The (110) surface of MgY2Sc (P4mm) (7.4 Å film) was studied in HSE06, where its theoretical energy gap equals 0.0 eV.
Within LDA, chalcopyrite CuBSe2 is found to have a mean atomic volume of 17 Å^3/atom.
Within PBEsol, Sc substituting for Pt (site 3 of 3) in Pt3Al (P4/mbm) (1 in 24) (remark: doubtful: a label or description may not fit the structure that was computed) is found to have an energy of substitution of -2.0 eV.
The (11-20) surface of CaLaNi4Ge2 (P-6m2) (4.1 Å film) was studied in HSEsol, where its vacuum work function equals 3.5 eV.
Within PBEsol, orthorhombic Cs2Ni3S4 (Fmmm) is found to have a mean atomic volume of 23 Å^3/atom.
Within PET-OMAD-S (machine-learned potential), a neutral Ta vacancy (next to 1 Ta and 7 W) in orthorhombic Ta3W13 (Amm2) (32-atom cell, Ta-rich) is found to have an E_form of 4.1 eV.
tetragonal IrNiCu2(110) surface (P4mm) (5.5 Å film) was studied in r²SCAN, where its surface energy γ equals 2.3 J/m².
monoclinic CrMn2SbO6 (P2_1/c) was studied in PBEsol+DMFT (remark: not the ground state), where its maximum dynamically screened moment of a d shell in the paramagnetic state equals 4.858 μB and its largest equal-time local magnetic moment of any d shell equals 4.872 μB.